r2SCAN meta-GGA run on Au2CuGeLa4 (Pmm2) finished: density of states within about 0.4 eV of the Fermi energy = 0.888 states/eV per atom, shear modulus (VRH average) = 12.80 GPa, Hill-averaged Young's modulus = 35.90 GPa, Γ-point frequency of the computational cell's topmost phonon branch = 145.7 cm⁻¹, polycrystalline Poisson's ratio ν (Hill average) = 0.402, longitudinal wave velocity of the polycrystalline aggregate = 3.070 km/s
DFT-LDA run on In2NPSc4Y2 (I4/mmm) finished: density of states within about 0.4 eV of the Fermi energy = 0.471 states/eV per atom